Formula, Symmetry, Theory, Mean Bader basin volume (Nb) [Å³], Mean Bader basin volume (Co) [Å³], Mean Bader basin volume (P) [Å³]
Nb4CoP, P4/mcc, r2SCAN, 15.7, 14.3, 16.4